Relaxed structures from a DFT study of these cases:
- bis(ethylcyclopentadienyl)ruthenium adsorbed on a full inhibitor layer of FC6H4NH2 (bound by FC6H4NH2 → C6H5NF* + ½ H2; 2.5 per nm²) on bare Ru(0001)
- the reaction Ru(EtCp)2 → C14H17Ru* + H* (by C-H scission; Ru(EtCp)2 = bis(ethylcyclopentadienyl)ruthenium) at a full inhibitor layer of FC6H4NH2 (bound by FC6H4NH2 → C6H5NF* + ½ H2; 2.5 per nm²) on bare Ru(0001)
- the reaction [C6H4FN]H* + Ru(EtCp)2 → [C6H4FN]Ru(EtCp)* + EtCpH (Ru(EtCp)2 = bis(ethylcyclopentadienyl)ruthenium) at a full inhibitor layer of FC6H4NH2 (bound by FC6H4NH2 → C6H5NF* + ½ H2; 2.5 per nm²) on bare Ru(0001)
- bis(ethylcyclopentadienyl)ruthenium adsorbed on a full inhibitor layer of FC6H4NH2 (bound by FC6H4NH2 → C6H5NF* + ½ H2; 2.5 per nm²), less one molecule per cell, on bare Ru(0001)
- the reaction Ru(EtCp)2 → C14H17Ru* + H* (by C-H scission; Ru(EtCp)2 = bis(ethylcyclopentadienyl)ruthenium) at a full inhibitor layer of FC6H4NH2 (bound by FC6H4NH2 → C6H5NF* + ½ H2; 2.5 per nm²), less one molecule per cell, on bare Ru(0001)
- the reaction [C6H4FN]H* + Ru(EtCp)2 → [C6H4FN]Ru(EtCp)* + EtCpH (Ru(EtCp)2 = bis(ethylcyclopentadienyl)ruthenium) at a full inhibitor layer of FC6H4NH2 (bound by FC6H4NH2 → C6H5NF* + ½ H2; 2.5 per nm²), less one molecule per cell, on bare Ru(0001)

They can include metastable forms and reference structures, such as a clean host or a free molecule. Learned potentials proposed many of the starting structures, and made any amorphous part.

A slab (C32F3H33N3Ru101), relaxed in r2SCAN+rVV10 with the first 50 atoms held:
172
Lattice="13.485 0 0 -6.7425 11.6784 0 0 0 27.5" pbc="T T F"
Ru 0 1.557 6
Ru 2.697 1.557 6
Ru 5.394 1.557 6
Ru 8.091 1.557 6
Ru 10.788 1.557 6
Ru -1.349 3.893 6
Ru 1.348 3.893 6
Ru 4.045 3.893 6
Ru 6.742 3.893 6
Ru 9.439 3.893 6
Ru -2.697 6.229 6
Ru 0 6.229 6
Ru 2.697 6.229 6
Ru 5.394 6.229 6
Ru 8.091 6.229 6
Ru -4.046 8.564 6
Ru -1.349 8.564 6
Ru 1.348 8.564 6
Ru 4.045 8.564 6
Ru 6.742 8.564 6
Ru -5.394 10.9 6
Ru -2.697 10.9 6
Ru 0 10.9 6
Ru 2.697 10.9 6
Ru 5.394 10.9 6
Ru 1.348 0.779 8.126
Ru 4.045 0.779 8.126
Ru 6.742 0.779 8.126
Ru 9.439 0.779 8.126
Ru 12.136 0.779 8.126
Ru 0 3.114 8.126
Ru 2.697 3.114 8.126
Ru 5.394 3.114 8.126
Ru 8.091 3.114 8.126
Ru 10.788 3.114 8.126
Ru -1.349 5.45 8.126
Ru 1.348 5.45 8.126
Ru 4.045 5.45 8.126
Ru 6.742 5.45 8.126
Ru 9.439 5.45 8.126
Ru -2.697 7.786 8.126
Ru 0 7.786 8.126
Ru 2.697 7.786 8.126
Ru 5.394 7.786 8.126
Ru 8.091 7.786 8.126
Ru -4.046 10.121 8.126
Ru -1.349 10.121 8.126
Ru 1.348 10.121 8.126
Ru 4.045 10.121 8.126
Ru 6.742 10.121 8.126
Ru 8.092 1.554 10.246
Ru 10.781 1.559 10.237
Ru -1.341 3.878 10.224
Ru 9.447 3.896 10.236
Ru -2.695 6.223 10.231
Ru 0.006 6.232 10.241
Ru 2.691 6.225 10.219
Ru 8.087 6.232 10.244
Ru -4.052 8.559 10.233
Ru -1.347 8.563 10.239
Ru 1.351 8.566 10.23
Ru 4.058 8.557 10.233
Ru -5.405 10.91 10.242
Ru -2.691 10.896 10.216
Ru -0.027 1.548 10.283
Ru 5.392 1.541 10.257
Ru 2.687 1.551 10.282
Ru 1.354 3.888 10.267
Ru 4.035 3.891 10.252
Ru 6.753 3.902 10.252
Ru 5.395 6.236 10.253
Ru 6.748 8.57 10.275
Ru 0.002 10.899 10.253
Ru 2.708 10.9 10.263
Ru 5.392 10.909 10.283
Ru -1.369 5.452 12.25
Ru 9.45 0.733 12.294
Ru 1.299 0.793 12.323
Ru 4.06 0.764 12.302
Ru 6.77 0.78 12.339
Ru -0.024 3.096 12.286
Ru 5.406 3.105 12.269
Ru 8.117 3.103 12.29
Ru 4.047 5.45 12.29
Ru 0.013 7.75 12.271
Ru -2.664 7.793 12.259
Ru 5.417 7.811 12.29
Ru 8.064 7.799 12.288
Ru -4.037 10.103 12.319
Ru 1.39 10.117 12.278
Ru 4.03 10.101 12.31
Ru 6.743 10.093 12.315
Ru 2.71 3.109 12.353
Ru 10.805 3.134 12.423
Ru 1.274 5.438 12.363
Ru 6.715 5.443 12.35
Ru 9.477 5.519 12.36
Ru 2.715 7.804 12.375
Ru -1.293 10.039 12.363
Ru 12.176 0.719 12.479
H 3.982 11.634 13.39
C -2.229 9.309 14.349
C -3.566 9.875 14.348
C 13.07 0.315 14.356
C 4.179 0.496 14.42
C 8.457 3.25 14.425
C 10.843 3.98 14.439
C 8.056 4.64 14.421
C 2.631 4.718 14.423
N 6.753 5.04 14.444
C -3.056 5.369 14.398
C 3.771 5.614 14.407
C 1.092 6.678 14.381
C 3.549 7.055 14.426
C 2.225 7.58 14.417
C -3.717 11.301 14.387
C -1.24 11.591 14.429
N 6.586 0.741 14.463
C 9.884 2.936 14.459
N 2.861 3.367 14.459
C 1.295 5.261 14.496
C 9.043 5.694 14.459
C -1.083 10.155 14.493
H 6.168 4.217 14.616
H 0.144 7.09 14.73
H -2.155 8.276 14.688
H 6.31 9.746 14.737
H 2.094 0.015 14.766
H 7.403 0.204 14.754
H 2.041 2.878 14.819
H -2.328 6.089 14.758
H 8.712 6.669 14.803
H 4.336 7.683 14.837
H 4.071 1.484 14.856
H 10.229 2.003 14.877
H 7.758 2.544 14.869
H 0.498 4.639 14.884
H 4.655 5.275 14.927
H -0.15 9.758 14.882
F -4.478 9.086 15.038
H -0.039 2.395 15.084
F 1.98 8.754 15.118
C 6.559 10.747 15.088
F -1.502 3.815 15.212
C 0.044 1.339 15.271
H 9.185 0.537 15.556
C -6.26 11.01 16.341
Ru 11.982 0.195 16.376
C 9.792 0.373 16.432
C 0.587 0.756 16.452
H 3.145 9.828 16.496
H -3.596 10.399 16.915
C 3.424 10.772 16.928
H 7.709 9.029 16.951
H 10.264 2.439 17.175
H 1.033 1.295 17.276
C 10.367 1.37 17.279
C -5.71 10.041 17.349
H 5.421 8.555 17.456
C -4.272 10.356 17.767
H 3.806 8.145 18.031
C 4.217 10.956 18.1
H 7.157 10.063 18.248
C 11.095 0.691 18.301
C 4.788 8.506 18.343
H -4.217 11.317 18.281
H -3.902 9.593 18.454
H 5.211 7.766 19.024
C 4.683 9.871 19.013
H 11.647 1.158 19.103
H 5.636 10.155 19.47
H 3.972 9.81 19.847

A slab (C32F3H33N3Ru101), relaxed in r2SCAN+rVV10 with the first 50 atoms held:
172
Lattice="13.485 0 0 -6.7425 11.6784 0 0 0 27.5" pbc="T T F"
Ru 0 1.557 6
Ru 2.697 1.557 6
Ru 5.394 1.557 6
Ru 8.091 1.557 6
Ru 10.788 1.557 6
Ru -1.349 3.893 6
Ru 1.348 3.893 6
Ru 4.045 3.893 6
Ru 6.742 3.893 6
Ru 9.439 3.893 6
Ru -2.697 6.229 6
Ru 0 6.229 6
Ru 2.697 6.229 6
Ru 5.394 6.229 6
Ru 8.091 6.229 6
Ru -4.046 8.564 6
Ru -1.349 8.564 6
Ru 1.348 8.564 6
Ru 4.045 8.564 6
Ru 6.742 8.564 6
Ru -5.394 10.9 6
Ru -2.697 10.9 6
Ru 0 10.9 6
Ru 2.697 10.9 6
Ru 5.394 10.9 6
Ru 1.348 0.779 8.126
Ru 4.045 0.779 8.126
Ru 6.742 0.779 8.126
Ru 9.439 0.779 8.126
Ru 12.136 0.779 8.126
Ru 0 3.114 8.126
Ru 2.697 3.114 8.126
Ru 5.394 3.114 8.126
Ru 8.091 3.114 8.126
Ru 10.788 3.114 8.126
Ru -1.349 5.45 8.126
Ru 1.348 5.45 8.126
Ru 4.045 5.45 8.126
Ru 6.742 5.45 8.126
Ru 9.439 5.45 8.126
Ru -2.697 7.786 8.126
Ru 0 7.786 8.126
Ru 2.697 7.786 8.126
Ru 5.394 7.786 8.126
Ru 8.091 7.786 8.126
Ru -4.046 10.121 8.126
Ru -1.349 10.121 8.126
Ru 1.348 10.121 8.126
Ru 4.045 10.121 8.126
Ru 6.742 10.121 8.126
Ru 10.785 1.559 10.225
Ru -1.34 3.889 10.227
Ru 9.443 3.899 10.22
Ru -2.689 6.223 10.243
Ru 0.001 6.232 10.243
Ru 2.697 6.22 10.22
Ru -4.051 8.564 10.24
Ru -1.35 8.565 10.242
Ru 1.337 8.565 10.223
Ru 4.052 8.554 10.246
Ru -2.699 10.895 10.223
Ru -0.008 10.901 10.248
Ru 5.391 1.549 10.258
Ru -0.02 1.557 10.262
Ru 2.688 1.555 10.268
Ru 8.091 1.555 10.251
Ru 1.358 3.894 10.271
Ru 4.04 3.895 10.26
Ru 6.749 3.904 10.256
Ru 5.402 6.23 10.264
Ru 8.094 6.229 10.258
Ru 6.75 8.57 10.274
Ru -5.41 10.902 10.254
Ru 2.699 10.897 10.265
Ru 5.399 10.911 10.26
Ru 9.457 0.748 12.301
Ru 1.31 0.789 12.291
Ru 4.056 0.779 12.303
Ru 6.756 0.794 12.333
Ru -0.019 3.089 12.281
Ru 5.402 3.104 12.279
Ru 8.112 3.109 12.29
Ru 1.28 5.437 12.332
Ru -1.362 5.463 12.281
Ru 9.48 5.519 12.338
Ru -2.658 7.796 12.269
Ru 0.001 7.769 12.276
Ru 2.686 7.792 12.307
Ru 5.431 7.77 12.286
Ru 8.068 7.806 12.294
Ru -4.051 10.109 12.345
Ru 1.371 10.118 12.294
Ru 4.025 10.118 12.291
Ru 6.703 10.114 12.345
Ru 12.136 0.737 12.386
Ru 2.674 3.081 12.355
Ru 10.801 3.094 12.367
Ru 4.075 5.443 12.358
Ru 6.757 5.447 12.366
Ru -1.306 10.05 12.37
H 2.624 10.914 13.41
H 4.912 9.508 14.335
C 5.805 11.627 14.277
C 4.187 0.555 14.425
C 9.871 2.785 14.426
C 8.485 3.249 14.42
C 10.937 3.721 14.408
C 2.524 4.567 14.439
C 8.221 4.675 14.427
C -2.82 5.142 14.361
C 3.911 6.643 14.386
C 1.424 6.797 14.358
C 2.711 7.461 14.367
C -2.264 9.366 14.369
C -3.593 9.952 14.388
C -3.722 11.381 14.4
C -1.239 11.633 14.438
N 6.595 0.77 14.466
N 2.513 3.207 14.488
C 3.82 5.218 14.47
N 6.949 5.181 14.474
C 1.321 5.367 14.473
C 9.312 5.618 14.461
C -1.102 10.194 14.499
H 7.416 0.22 14.725
H 1.571 2.879 14.708
H 6.327 4.408 14.707
H -2.021 5.796 14.713
H 4.827 7.11 14.746
H 0.579 7.402 14.694
H -2.202 8.327 14.7
C 5.638 10.23 14.716
H 2.087 0.105 14.775
H 4.077 1.549 14.847
H 10.118 1.797 14.799
H 7.724 2.609 14.86
H 0.419 4.922 14.88
H 9.104 6.609 14.853
H -0.17 9.787 14.883
H 4.599 4.655 14.962
F -1.379 3.396 15.084
F -4.496 9.22 15.142
F 2.767 8.587 15.178
C -0.152 0.537 15.34
H 0.134 1.576 15.384
H 6.94 7.947 15.818
C 6.371 9.979 15.93
H 8.851 1.046 16.089
C 6.967 11.221 16.299
Ru 4.825 11.456 16.366
C 6.549 8.64 16.575
C 9.545 0.603 16.783
H 2.197 10.135 16.754
H 5.572 8.24 16.862
C 2.825 10.91 17.161
H -5.876 11.381 17.153
H 3.465 8.06 17.447
C 10.529 1.296 17.546
H 10.758 2.349 17.49
H -4.99 8.926 17.482
C 7.483 8.648 17.778
H 7.523 7.66 18.239
C 3.804 10.735 18.183
C 11.152 0.34 18.406
C 3.264 8.277 18.496
H 7.154 9.359 18.539
H 2.189 8.444 18.595
H 5.12 9.258 18.984
C 4.052 9.488 18.977
H 11.932 0.546 19.124
H 3.519 7.394 19.084
H 3.788 9.7 20.02

A slab (C18F3H15N3Ru100), relaxed in r2SCAN+rVV10 with the first 50 atoms held:
139
Lattice="13.485 0 0 -6.7425 11.6784 0 0 0 22.5" pbc="T T F"
Ru 0 1.557 6
Ru 2.697 1.557 6
Ru 5.394 1.557 6
Ru 8.091 1.557 6
Ru 10.788 1.557 6
Ru -1.349 3.893 6
Ru 1.348 3.893 6
Ru 4.045 3.893 6
Ru 6.742 3.893 6
Ru 9.439 3.893 6
Ru -2.697 6.229 6
Ru 0 6.229 6
Ru 2.697 6.229 6
Ru 5.394 6.229 6
Ru 8.091 6.229 6
Ru -4.046 8.564 6
Ru -1.349 8.564 6
Ru 1.348 8.564 6
Ru 4.045 8.564 6
Ru 6.742 8.564 6
Ru -5.394 10.9 6
Ru -2.697 10.9 6
Ru 0 10.9 6
Ru 2.697 10.9 6
Ru 5.394 10.9 6
Ru 1.348 0.779 8.126
Ru 4.045 0.779 8.126
Ru 6.742 0.779 8.126
Ru 9.439 0.779 8.126
Ru 12.136 0.779 8.126
Ru 0 3.114 8.126
Ru 2.697 3.114 8.126
Ru 5.394 3.114 8.126
Ru 8.091 3.114 8.126
Ru 10.788 3.114 8.126
Ru -1.349 5.45 8.126
Ru 1.348 5.45 8.126
Ru 4.045 5.45 8.126
Ru 6.742 5.45 8.126
Ru 9.439 5.45 8.126
Ru -2.697 7.786 8.126
Ru 0 7.786 8.126
Ru 2.697 7.786 8.126
Ru 5.394 7.786 8.126
Ru 8.091 7.786 8.126
Ru -4.046 10.121 8.126
Ru -1.349 10.121 8.126
Ru 1.348 10.121 8.126
Ru 4.045 10.121 8.126
Ru 6.742 10.121 8.126
Ru 10.786 1.548 10.245
Ru -1.347 3.887 10.241
Ru 9.445 3.892 10.217
Ru -2.691 6.221 10.249
Ru -0.001 6.236 10.247
Ru 2.696 6.231 10.214
Ru -4.05 8.561 10.245
Ru -1.354 8.564 10.247
Ru 1.349 8.566 10.245
Ru -2.699 10.898 10.215
Ru 5.395 1.549 10.257
Ru 8.096 1.549 10.252
Ru -0.007 1.556 10.257
Ru 2.689 1.56 10.256
Ru 1.353 3.893 10.267
Ru 4.04 3.896 10.257
Ru 6.752 3.9 10.262
Ru 5.398 6.235 10.257
Ru 8.092 6.226 10.256
Ru 4.052 8.558 10.257
Ru 6.742 8.567 10.26
Ru -5.396 10.904 10.254
Ru -0.003 10.901 10.266
Ru 2.701 10.896 10.258
Ru 5.397 10.896 10.27
Ru 9.469 0.729 12.3
Ru 12.16 0.746 12.301
Ru 1.291 0.793 12.307
Ru 4.04 0.799 12.307
Ru -0.009 3.072 12.285
Ru 5.4 3.11 12.278
Ru 8.098 3.097 12.297
Ru 1.284 5.446 12.313
Ru 4.059 5.438 12.308
Ru -1.363 5.475 12.289
Ru 9.463 5.502 12.332
Ru -2.666 7.782 12.286
Ru -0.019 7.773 12.297
Ru 5.431 7.823 12.31
Ru 8.049 7.806 12.29
Ru -4.072 10.101 12.341
Ru -1.318 10.08 12.326
Ru 1.391 10.133 12.284
Ru 4.063 10.147 12.306
Ru 6.714 10.12 12.305
Ru 6.764 0.77 12.355
Ru 2.677 3.113 12.362
Ru 10.811 3.079 12.374
Ru 6.747 5.453 12.359
Ru 2.698 7.819 12.359
C 4.168 0.671 14.431
C 8.353 3.186 14.436
C 10.831 3.493 14.447
C 8.172 4.622 14.423
C 2.544 4.744 14.42
C 10.638 4.926 14.368
C 3.797 5.477 14.42
C 1.308 6.911 14.376
C 3.785 6.926 14.394
C 2.547 7.646 14.443
C -2.617 9.473 14.383
C -3.863 10.198 14.421
C -3.825 11.638 14.375
C -1.329 11.611 14.432
N 6.581 0.638 14.478
C 9.695 2.633 14.451
N 2.602 3.379 14.478
N 6.929 5.191 14.459
C 1.297 5.47 14.458
C 9.321 5.498 14.456
C -1.356 10.164 14.467
H 2.015 0.472 14.711
H 6.264 4.456 14.7
H -2.005 5.537 14.7
H 0.415 7.448 14.706
H 4.675 7.445 14.748
H -2.659 8.435 14.717
H 7.347 0.022 14.757
H 9.841 1.621 14.822
H 4.167 1.676 14.838
H 7.553 2.574 14.846
H 1.693 3.011 14.762
H 0.422 4.968 14.861
H 9.174 6.489 14.874
H -0.498 9.651 14.893
H 4.604 5.002 14.958
F -1.53 3.094 15.139
F 2.514 8.821 15.156
F -4.871 9.626 15.162

A slab (C32F3H33N3Ru101), relaxed in r2SCAN+rVV10 with the first 50 atoms held:
172
Lattice="13.485 0 0 -6.7425 11.6784 0 0 0 27.5" pbc="T T F"
Ru 0 1.557 6
Ru 2.697 1.557 6
Ru 5.394 1.557 6
Ru 8.091 1.557 6
Ru 10.788 1.557 6
Ru -1.349 3.893 6
Ru 1.348 3.893 6
Ru 4.045 3.893 6
Ru 6.742 3.893 6
Ru 9.439 3.893 6
Ru -2.697 6.229 6
Ru 0 6.229 6
Ru 2.697 6.229 6
Ru 5.394 6.229 6
Ru 8.091 6.229 6
Ru -4.046 8.564 6
Ru -1.349 8.564 6
Ru 1.348 8.564 6
Ru 4.045 8.564 6
Ru 6.742 8.564 6
Ru -5.394 10.9 6
Ru -2.697 10.9 6
Ru 0 10.9 6
Ru 2.697 10.9 6
Ru 5.394 10.9 6
Ru 1.348 0.779 8.126
Ru 4.045 0.779 8.126
Ru 6.742 0.779 8.126
Ru 9.439 0.779 8.126
Ru 12.136 0.779 8.126
Ru 0 3.114 8.126
Ru 2.697 3.114 8.126
Ru 5.394 3.114 8.126
Ru 8.091 3.114 8.126
Ru 10.788 3.114 8.126
Ru -1.349 5.45 8.126
Ru 1.348 5.45 8.126
Ru 4.045 5.45 8.126
Ru 6.742 5.45 8.126
Ru 9.439 5.45 8.126
Ru -2.697 7.786 8.126
Ru 0 7.786 8.126
Ru 2.697 7.786 8.126
Ru 5.394 7.786 8.126
Ru 8.091 7.786 8.126
Ru -4.046 10.121 8.126
Ru -1.349 10.121 8.126
Ru 1.348 10.121 8.126
Ru 4.045 10.121 8.126
Ru 6.742 10.121 8.126
Ru 10.788 1.55 10.242
Ru -1.34 3.891 10.229
Ru 6.748 3.891 10.249
Ru 9.44 3.894 10.23
Ru 2.7 6.228 10.217
Ru -4.045 8.553 10.238
Ru 1.35 8.565 10.241
Ru -2.698 10.898 10.215
Ru 0 1.556 10.257
Ru 2.691 1.558 10.258
Ru 5.4 1.553 10.256
Ru 8.092 1.553 10.255
Ru 1.359 3.898 10.268
Ru 4.043 3.892 10.257
Ru -2.694 6.223 10.255
Ru 0.005 6.237 10.258
Ru 5.404 6.235 10.262
Ru 8.1 6.223 10.26
Ru -1.353 8.559 10.253
Ru 4.057 8.561 10.25
Ru 6.749 8.567 10.262
Ru -5.393 10.902 10.256
Ru -0.003 10.902 10.264
Ru 2.701 10.896 10.258
Ru 5.398 10.894 10.272
Ru 9.452 0.733 12.297
Ru 1.293 0.797 12.309
Ru 4.044 0.797 12.317
Ru 12.156 0.755 12.304
Ru -0.012 3.077 12.283
Ru 5.415 3.123 12.284
Ru 10.815 3.093 12.302
Ru 1.299 5.446 12.334
Ru 4.086 5.436 12.313
Ru -1.357 5.474 12.287
Ru 6.766 5.461 12.31
Ru -2.669 7.772 12.298
Ru -0.019 7.772 12.297
Ru 2.702 7.817 12.334
Ru 5.448 7.812 12.316
Ru 8.053 7.787 12.292
Ru -4.062 10.094 12.336
Ru -1.318 10.078 12.312
Ru 1.388 10.123 12.282
Ru 4.061 10.148 12.306
Ru 6.716 10.117 12.308
Ru 6.771 0.759 12.354
Ru 2.686 3.105 12.357
Ru 8.079 3.11 12.364
Ru 9.458 5.497 12.382
C 9.116 2.669 14.341
C 10.435 3.304 14.327
C 10.464 4.764 14.318
C 3.895 6.815 14.338
C 2.965 0.051 14.372
C 4.246 0.695 14.44
C 2.635 4.662 14.436
C 3.9 5.376 14.43
C 1.414 6.841 14.385
C 2.663 7.567 14.395
C -2.687 9.501 14.387
C -3.888 10.291 14.407
C -1.29 11.573 14.428
N 6.653 0.543 14.47
N 2.658 3.3 14.487
C 7.906 3.427 14.525
C 1.394 5.407 14.478
C 9.275 5.536 14.549
C -1.39 10.129 14.457
H 9.106 1.618 14.637
H -2.061 5.215 14.597
H 2.087 0.604 14.708
H 4.799 7.33 14.658
H 0.533 7.391 14.72
H -2.779 8.469 14.728
H 0.65 11.556 14.706
H 4.296 1.703 14.836
H 1.735 2.957 14.756
H 7.053 2.886 14.919
C 8.034 4.836 14.926
H 0.519 4.914 14.891
H 4.755 4.894 14.898
H -0.559 9.572 14.88
H 9.376 6.527 14.981
F -4.937 9.786 15.149
F 11.359 2.74 15.209
F 2.674 8.718 15.169
H 6.109 8.752 15.508
N 7.209 5.406 15.74
H 7.476 1.367 16.54
C 6.104 8.423 16.539
H 10.02 1.587 16.774
H 4.022 7.676 16.88
H 2.688 11.641 17.11
Ru 6.744 6.406 17.187
H 8.189 8.908 17.201
C 5.009 7.874 17.265
C 7.22 8.502 17.436
C 9.403 1 17.453
C 7.97 1.516 17.51
H 9.767 3.839 17.538
H 5.703 3.32 17.743
C 7.832 2.944 17.909
C 8.746 3.935 17.887
H 7.388 0.906 18.214
H 9.87 1.042 18.439
C 6.529 3.474 18.448
C 8.178 5.178 18.42
C 5.435 7.634 18.593
C 6.798 8.028 18.72
C 6.819 4.928 18.76
H 8.812 5.903 18.914
H -3.908 7.956 19.066
H 6.245 2.94 19.366
H 4.829 7.201 19.375
H -4.453 9.585 19.458
H 6.344 5.364 19.63
C -4.456 8.549 19.801
C 7.605 8.037 19.982
H 7.622 7.036 20.425
H -3.909 8.506 20.743
H 7.083 8.67 20.708

A slab (C25F3H23N3Ru101), relaxed in r2SCAN+rVV10 with the first 50 atoms held:
155
Lattice="13.485 0 0 -6.7425 11.6784 0 0 0 27.5" pbc="T T F"
Ru 0 1.557 6
Ru 2.697 1.557 6
Ru 5.394 1.557 6
Ru 8.091 1.557 6
Ru 10.788 1.557 6
Ru -1.349 3.893 6
Ru 1.348 3.893 6
Ru 4.045 3.893 6
Ru 6.742 3.893 6
Ru 9.439 3.893 6
Ru -2.697 6.229 6
Ru 0 6.229 6
Ru 2.697 6.229 6
Ru 5.394 6.229 6
Ru 8.091 6.229 6
Ru -4.046 8.564 6
Ru -1.349 8.564 6
Ru 1.348 8.564 6
Ru 4.045 8.564 6
Ru 6.742 8.564 6
Ru -5.394 10.9 6
Ru -2.697 10.9 6
Ru 0 10.9 6
Ru 2.697 10.9 6
Ru 5.394 10.9 6
Ru 1.348 0.779 8.126
Ru 4.045 0.779 8.126
Ru 6.742 0.779 8.126
Ru 9.439 0.779 8.126
Ru 12.136 0.779 8.126
Ru 0 3.114 8.126
Ru 2.697 3.114 8.126
Ru 5.394 3.114 8.126
Ru 8.091 3.114 8.126
Ru 10.788 3.114 8.126
Ru -1.349 5.45 8.126
Ru 1.348 5.45 8.126
Ru 4.045 5.45 8.126
Ru 6.742 5.45 8.126
Ru 9.439 5.45 8.126
Ru -2.697 7.786 8.126
Ru 0 7.786 8.126
Ru 2.697 7.786 8.126
Ru 5.394 7.786 8.126
Ru 8.091 7.786 8.126
Ru -4.046 10.121 8.126
Ru -1.349 10.121 8.126
Ru 1.348 10.121 8.126
Ru 4.045 10.121 8.126
Ru 6.742 10.121 8.126
Ru 5.405 1.552 10.246
Ru 8.1 1.555 10.245
Ru -1.344 3.886 10.236
Ru 9.437 3.894 10.208
Ru -2.698 6.226 10.244
Ru -0.002 6.228 10.242
Ru 2.691 6.231 10.225
Ru -4.05 8.559 10.213
Ru 1.347 8.562 10.236
Ru 4.039 8.57 10.221
Ru -5.389 10.895 10.247
Ru -2.7 10.896 10.244
Ru -0.006 1.557 10.255
Ru 2.699 1.557 10.251
Ru 10.786 1.552 10.258
Ru 1.353 3.888 10.255
Ru 4.044 3.896 10.254
Ru 6.735 3.902 10.252
Ru 5.387 6.245 10.255
Ru 8.074 6.241 10.281
Ru -1.353 8.568 10.252
Ru 6.747 8.558 10.266
Ru -0.004 10.903 10.251
Ru 2.708 10.897 10.257
Ru 5.393 10.898 10.269
Ru 9.481 0.731 12.298
Ru 12.169 0.737 12.304
Ru 1.319 0.784 12.282
Ru 6.822 0.765 12.341
Ru -0.002 3.057 12.277
Ru 2.694 3.093 12.341
Ru 5.403 3.113 12.287
Ru 8.085 3.113 12.292
Ru 4.023 5.423 12.302
Ru -1.388 5.463 12.279
Ru 9.46 5.484 12.289
Ru -0.012 7.739 12.28
Ru -2.682 7.779 12.276
Ru 5.438 7.847 12.338
Ru -4.071 10.101 12.349
Ru 1.397 10.111 12.27
Ru 4.064 10.128 12.301
Ru 6.731 10.126 12.312
Ru 4.037 0.796 12.35
Ru 10.84 3.084 12.392
Ru 1.248 5.432 12.364
Ru 6.734 5.472 12.448
Ru 2.688 7.781 12.368
Ru 8.066 7.83 12.386
Ru -1.305 10.051 12.359
C -2.314 9.613 14.348
C 3.363 0.205 14.389
C 4.64 0.814 14.447
C 9.561 2.504 14.406
C 8.31 3.224 14.423
C -2.667 4.631 14.401
C 2.474 4.568 14.433
C 8.323 4.67 14.411
N 7.127 5.32 14.389
C 3.635 5.433 14.401
C 9.582 5.377 14.429
C 0.959 6.565 14.371
C 3.407 6.861 14.386
C 2.113 7.443 14.394
C -3.524 10.431 14.363
C -0.915 11.653 14.441
N 7.029 0.586 14.479
N 2.663 3.22 14.471
C 10.809 3.2 14.485
C 1.152 5.145 14.491
C -1.03 10.21 14.486
Ru 6.705 7.206 14.558
H 9.561 1.462 14.725
H 1.788 2.766 14.738
H -1.76 5.132 14.742
H 0.009 6.987 14.706
H 4.211 7.481 14.724
H -2.452 8.582 14.683
H 1.021 11.575 14.653
H 2.506 0.738 14.789
H 4.74 1.827 14.822
H 7.445 2.716 14.832
H 0.345 4.508 14.846
H 9.58 6.4 14.789
H 4.536 5.062 14.885
H -0.182 9.648 14.869
F 11.841 2.611 15.177
F 1.95 8.592 15.165
F -4.344 10.042 15.417
H 7.102 9.988 15.44
H 4.63 9.076 15.7
C 6.841 9.026 15.839
C 5.525 8.538 15.977
C 7.737 8.035 16.369
H -4.68 8.13 16.452
C 5.595 7.253 16.591
H 4.759 6.607 16.818
H 7.229 4.841 16.904
C 6.957 6.95 16.857
H 9.553 5.819 17.062
C 7.436 5.708 17.542
C 8.907 5.732 17.937
H 6.82 5.568 18.437
H 9.178 4.81 18.454
H 9.123 6.569 18.602
